DFT results

trigonal Sr3GeS (P3m1, No. 156) (+3% biaxial strain in the (0001) plane, other dimensions held) was studied in DFT (PBEsol), where its avg. NN distance r_NN equals 3.063 Å, its distance from sulfur to the closest atom in its first coordination shell equals 2.995 Å and its longest S bond length in the first coordination shell equals 3.022 Å. Within PBE+D3(BJ), Au2CdGeO4 (P-3m1) (on the lattice of Ag2CdGeO4) is found to have an avg. NN distance r_NN of 2.196 Å. Within DFT (PBEsol), monoclinic ordered Sn0.25Si0.75 (Cm, No. 8) (on the lattice of GeSi3) is found to have an avg. NN distance r_NN of 2.330 Å and a mean bond length between the Sn site and its 4 nearest neighbours of 2.508 Å. Within DFT (PBE), tetragonal Pb2SrCl6 (I4/mmm, No. 139) (on the lattice of Pb2CaCl6) is found to have an avg. NN distance r_NN of 2.777 Å and a mean bond length between the Sr site and its 6 nearest neighbours of 2.791 Å. hexagonal K3P (potassium phosphide) (P63/mmc, No. 194) (+5.4% shear strain between [1-100] and [0001]) was studied in DFT (PBE), where its avg. NN distance r_NN equals 3.308 Å, its distance from phosphorus to the closest atom in its first coordination shell equals 3.296 Å and its longest P bond length in the first coordination shell equals 3.845 Å. Within DFT (PBE), tetragonal YIn4N5 (I4/m, No. 87) (on the lattice of YSc4N5) is found to have an avg. NN distance r_NN of 2.253 Å and a mean bond length between the In site and its 6 nearest neighbours of 2.295 Å. rhombohedral Ga2S3 (gallium sesquisulfide) (R-3c, No. 167) was studied in DFT (PBEsol) (remark: doubtful), where its avg. NN distance r_NN equals 2.383 Å. Within DFT (PBEsol), monoclinic ordered GaP0.25As0.75 (Pc, No. 7) (+3% biaxial strain in the (010) plane, other dimensions held) is found to have an avg. NN distance r_NN of 2.444 Å, a distance from arsenic to the closest atom in its first coordination shell of 2.468 Å and a longest As bond length in the first coordination shell of 2.522 Å. Within DFT (PBE), monoclinic Ga3AlPBi3 (Cm, No. 8) (on the lattice of Ga3AlPSb3) is found to have an avg. NN distance r_NN of 2.524 Å and a mean bond length between the Bi site and its 4 nearest neighbours of 2.694 Å. tetragonal LiScZn4Ge4 (P4mm, No. 99) (on the lattice of LiLaZn4Ge4) was studied in DFT (PBEsol), where its avg. NN distance r_NN equals 2.592 Å and its mean bond length between the Sc site and its 16 nearest neighbours equals 3.281 Å. Within DFT (PBEsol), monoclinic GeSi2N4 (Pm, No. 6) (+1% biaxial strain in the (100) plane, other dimensions held) is found to have an avg. NN distance r_NN of 1.765 Å, a distance from silicon to the closest atom in its first coordination shell of 1.734 Å and a longest Si bond length in the first coordination shell of 1.784 Å. Within DFT (PBEsol), cubic VNiSi (F-43m, No. 216) (+3.38% shear strain between [001] and [110]) is found to have an avg. NN distance r_NN of 2.325 Å, a distance from silicon to the closest atom in its first coordination shell of 2.324 Å and a longest Si bond length in the first coordination shell of 2.371 Å. Within DFT (PBEsol), monoclinic HfWTi2Si4 (Pm, No. 6) (+1.6% uniaxial strain along [100], other dimensions held) is found to have an avg. NN distance r_NN of 2.502 Å, a distance from silicon to the closest atom in its first coordination shell of 2.412 Å and a longest Si bond length in the first coordination shell of 2.836 Å. Within DFT (PBE), monoclinic WMo2N3 (C2/m, No. 12) (+2.25% shear strain between [001] and [010]) is found to have an avg. NN distance r_NN of 2.164 Å, a distance from tungsten to the closest atom in its first coordination shell of 2.156 Å and a longest W bond length in the first coordination shell of 2.199 Å. trigonal InAl5N6 (P3m1, No. 156) (+5.4% shear strain between [1-100] and [11-20]) was studied in DFT (PBEsol), where its avg. NN distance r_NN equals 1.906 Å, its distance from aluminum to the closest atom in its first coordination shell equals 1.876 Å and its longest Al bond length in the first coordination shell equals 1.936 Å. tetragonal ordered Sn0.5Ge0.5O (P4/nmm, No. 129) (+1.5% biaxial strain in the (001) plane, other dimensions held) was studied in rVV10, where its avg. NN distance r_NN equals 2.203 Å, its distance from tin to the closest atom in its first coordination shell equals 2.256 Å and its longest Sn bond length in the first coordination shell equals 2.256 Å. Hf3WSi2 (C2) (on the lattice of Ta3WSi2) was studied in DFT (PBE), where its avg. NN distance r_NN equals 2.576 Å and its mean bond length between the Hf site and its 15 nearest neighbours equals 3.013 Å. A freestanding sheet of Sb2SeTe2 (-1.5% biaxial strain in its plane) was studied in DFT (PBEsol), where its avg. NN distance r_NN equals 2.923 Å, its z_max − z_min of the atomic positions equals 7.334 Å, its distance from selenium to the closest atom in its first coordination shell equals 2.790 Å and its longest Se bond length in the first coordination shell equals 2.790 Å. Within DFT (PBEsol), BaPbLaPO6 (F-43m) (+3% biaxial strain in the (001) plane, other dimensions held) is found to have an avg. NN distance r_NN of 2.051 Å, a distance from phosphorus to the closest atom in its first coordination shell of 1.730 Å and a longest P bond length in the first coordination shell of 1.776 Å. trigonal ZrSiCSn (P3m1, No. 156) (on the lattice of GeSiCSn) was studied in DFT (PBE), where its avg. NN distance r_NN equals 2.142 Å and its mean bond length between the Zr site and its 3 nearest neighbours equals 2.168 Å. SnGe7 (R3m) (+3% biaxial strain in the (0001) plane, other dimensions held) was studied in DFT (PBEsol), where its avg. NN distance r_NN equals 2.508 Å, its distance from tin to the closest atom in its first coordination shell equals 2.617 Å and its longest Sn bond length in the first coordination shell equals 2.672 Å. Within PBE+D3(BJ), rhombohedral VS2 (vanadium disulfide) (R3m, No. 160) (on the lattice of NbS2) is found to have an avg. NN distance r_NN of 2.392 Å and a mean bond length between the V site and its 6 nearest neighbours of 2.393 Å. rhombohedral RuNiSi4 (R-3m, No. 166) (on the lattice of RuIrSi4) was studied in DFT (PBEsol), where its avg. NN distance r_NN equals 2.429 Å and its mean bond length between the Ni site and its 8 nearest neighbours equals 2.418 Å. tetragonal Li2TiWO6 (P4/m, No. 83) (on the lattice of Li2SnWO6) was studied in DFT (PBEsol), where its avg. NN distance r_NN equals 2.022 Å and its mean bond length between the Ti site and its 6 nearest neighbours equals 1.982 Å.